First-principles data

Ni$_{2}$RhCu$_{6}$ (P$\bar{6}$m2) by r²SCAN + SOC => m$_{orb}$(Rh) for M ∥ c -0.002 Bohr magnetons, orbital magnetic moment of rhodium with spins along the a axis 0.042 Bohr magnetons
LuCrPoO$_{6}$ (P$\bar{3}$1c) by r²SCAN + SOC => orbital contribution to the Cr magnetic moment with spins oriented along [0.21 0 1] -0.028 Bohr magnetons
CrNi$_{2}$Rh$_{3}$ (Cmmm) by r²SCAN + SOC => m$_{orb}$(Cr) for M ∥ c 0.002 Bohr magnetons, orbital magnetic moment of chromium with spins along the a axis 0.012 Bohr magnetons
VAsTe$_{4}$ (C2/m) by r²SCAN + SOC => V orbital magnetic moment (spin quantization axis along [103]) 0.001 Bohr magnetons
YTi$_{2}$In$_{4}$ (I4/mmm) by r²SCAN + SOC => m$_{orb}$(Ti) for M ∥ c -0.034 Bohr magnetons, orbital magnetic moment of titanium with spins along the a axis -0.032 Bohr magnetons
Fe2CoNi8 (C2/m) by r²SCAN + SOC => orbital contribution to the Fe magnetic moment with spins oriented along [1 0 0.13] 0.052 Bohr magnetons, orbital contribution to the Co magnetic moment with spins oriented along [1 0 0.13] 0.066 Bohr magnetons, μ$_{orb}$ of Fe (spins ∥ b) 0.052 Bohr magnetons
Cr$_{2}$MnPd$_{9}$ (P4/mmm) by r²SCAN + SOC => m$_{orb}$(Cr) for M ∥ c 0.020 Bohr magnetons, m$_{orb}$(Mn) for M ∥ c 0.016 Bohr magnetons, Cr orbital magnetic moment (spin quantization axis along [110]) 0.019 Bohr magnetons, Mn orbital magnetic moment (spin quantization axis along [110]) 0.015 Bohr magnetons
Fe2WO6 (Pnnm) by r²SCAN + SOC => μ$_{orb}$ of Fe (spins ∥ b) 0.015 Bohr magnetons, m$_{orb}$(Fe) for M ∥ c 0.013 Bohr magnetons
YCoRu (Imma) by r²SCAN + SOC => orbital magnetic moment of cobalt with spins along the a axis 0.079 Bohr magnetons
CuTcCl6 (C2/m) by r²SCAN + SOC => orbital contribution to the Cu magnetic moment with spins oriented along [0.03 1 −0.02] 0.024 Bohr magnetons, orbital contribution to the Tc magnetic moment with spins oriented along [0.03 1 −0.02] -0.017 Bohr magnetons, orbital contribution to the Cu magnetic moment with spins oriented along [0.93 0 1] 0.025 Bohr magnetons, orbital contribution to the Tc magnetic moment with spins oriented along [0.93 0 1] -0.017 Bohr magnetons
NbFe$_{2}$B$_{4}$ (Immm) by r²SCAN + SOC => orbital contribution to the Fe magnetic moment with spins oriented along [0 1 −0.08] 0.052 Bohr magnetons, orbital magnetic moment of iron with spins along the a axis 0.038 Bohr magnetons
Ti$_{2}$CrMn$_{5}$B$_{2}$ (P4/mbm) by r²SCAN + SOC => orbital magnetic moment of chromium with spins along the a axis -0.011 Bohr magnetons
Sc$_{2}$CoZn (P4/mmm) by r²SCAN + SOC => m$_{orb}$(Sc) for M ∥ c -0.006 Bohr magnetons
Mn2Si (Immm) by r²SCAN + SOC => orbital contribution to the Mn magnetic moment with spins oriented along [1 0.01 0.55] 0.016 Bohr magnetons, Mn orbital magnetic moment (spin quantization axis along [0 1 0]) 0.010 Bohr magnetons
Sc3Fe2Si3 (Cmcm) by r²SCAN + SOC => μ$_{orb}$ of Fe (spins ∥ b) 0.050 Bohr magnetons, m$_{orb}$(Fe) for M ∥ c 0.047 Bohr magnetons
Na2TlMnO4 (P2/m) by r²SCAN + SOC => orbital contribution to the Mn magnetic moment with spins oriented along [0.97 0 1] -0.019 Bohr magnetons, μ$_{orb}$ of Mn (spins ∥ b) -0.016 Bohr magnetons
MoCoRu$_{2}$ (P4/mmm) by r²SCAN + SOC => μ$_{orb}$ of Ru (spins ∥ b) 0.027 Bohr magnetons, orbital magnetic moment of ruthenium with spins along the a axis 0.019 Bohr magnetons
Ti$_{8}$MnCu$_{3}$ (P4/mmm) by r²SCAN + SOC => m$_{orb}$(Mn) for M ∥ c 0.005 Bohr magnetons, orbital magnetic moment of manganese with spins along the a axis 0.006 Bohr magnetons
LaNi2Pt (R-3m) by r²SCAN + SOC => m$_{orb}$(Ni) for M ∥ c 0.019 Bohr magnetons, orbital magnetic moment of nickel with spins along the a axis 0.012 Bohr magnetons
CrNi$_{14}$Zn (P4/mmm) by r²SCAN + SOC => m$_{orb}$(Cr) for M ∥ c 0.003 Bohr magnetons, orbital magnetic moment of chromium with spins along the a axis 0.006 Bohr magnetons
SrYNi$_{10}$ (Pmmm) by r²SCAN + SOC => orbital magnetic moment of yttrium with spins along the a axis -0.005 Bohr magnetons, μ$_{orb}$ of Y (spins ∥ b) -0.004 Bohr magnetons
Y4MnOS6 (P63mc) by r²SCAN + SOC => m$_{orb}$(Mn) for M ∥ c 0.007 Bohr magnetons, orbital magnetic moment of manganese with spins along the a axis 0.006 Bohr magnetons
Y$_{2}$MnRu$_{3}$ (R$\bar{3}$m) by r²SCAN + SOC => m$_{orb}$(Y) for M ∥ c -0.005 Bohr magnetons, m$_{orb}$(Mn) for M ∥ c 0.008 Bohr magnetons, m$_{orb}$(Ru) for M ∥ c 0.009 Bohr magnetons, orbital magnetic moment of yttrium with spins along the a axis 0.005 Bohr magnetons, orbital magnetic moment of manganese with spins along the a axis 0.023 Bohr magnetons, orbital magnetic moment of ruthenium with spins along the a axis 0.018 Bohr magnetons
K2NaCrH6 (Fm-3m) by r²SCAN + SOC => m$_{orb}$(Cr) for M ∥ c -0.015 Bohr magnetons, orbital magnetic moment of chromium with spins along the a axis -0.015 Bohr magnetons
TiFe$_{5}$ (Cmmm) by r²SCAN + SOC => orbital magnetic moment of titanium with spins along the a axis -0.019 Bohr magnetons, μ$_{orb}$ of Ti (spins ∥ b) -0.019 Bohr magnetons
La$_{2}$CoCu (P4/mmm) by r²SCAN + SOC => orbital magnetic moment of lanthanum with spins along the a axis -0.011 Bohr magnetons
NbFeNiRh (Pmmm) by r²SCAN + SOC => orbital magnetic moment of iron with spins along the a axis 0.055 Bohr magnetons, orbital magnetic moment of rhodium with spins along the a axis 0.010 Bohr magnetons
CsVMo2O8 (P-3m1) by r²SCAN + SOC => orbital contribution to the V magnetic moment with spins oriented along [0.50 1 0.22] -0.051 Bohr magnetons, orbital contribution to the V magnetic moment with spins oriented along [−0.30 −0.59 1] -0.049 Bohr magnetons
FeRh$_{3}$Ga$_{2}$ (P$\bar{3}$m1) by r²SCAN + SOC => m$_{orb}$(Fe) for M ∥ c 0.055 Bohr magnetons, orbital magnetic moment of iron with spins along the a axis 0.060 Bohr magnetons
Ni$_{6}$RhZn$_{2}$ (C2/m) by r²SCAN + SOC => Rh orbital magnetic moment (spin quantization axis along [304]) 0.048 Bohr magnetons, μ$_{orb}$ of Rh (spins ∥ b) 0.041 Bohr magnetons
ZrFe$_{10}$Si$_{2}$ (Immm) by r²SCAN + SOC => μ$_{orb}$ of Zr (spins ∥ b) -0.018 Bohr magnetons, μ$_{orb}$ of Si (spins ∥ b) -0.001 Bohr magnetons, orbital magnetic moment of zirconium with spins along the a axis -0.021 Bohr magnetons, orbital magnetic moment of silicon with spins along the a axis -0.003 Bohr magnetons
Mn$_{2}$Pd$_{9}$Ag (P4/mmm) by r²SCAN + SOC => m$_{orb}$(Mn) for M ∥ c 0.013 Bohr magnetons, orbital magnetic moment of manganese with spins along the a axis 0.014 Bohr magnetons